First-principles data

Cu2CdGeSSe3 (space group Cm), at 3 GPa
functional: PET-MAD-S 1.6 (machine-learned potential)
volume: 21.3 Å³/atom

W2NbB2 (space group P4/mbm)
functional: HSE06 hybrid DFT
volume: 11.7 Å³/atom

KMg4SbBi2 (space group P4/mmm, no. 123), uniaxially strained by +2.4% along [001]
functional: PET-OMAD-S (machine-learned potential)
volume: 30.9 Å³/atom

MoIrAl (space group Imma, no. 74)
functional: r2SCAN meta-GGA
volume: 14.7 Å³/atom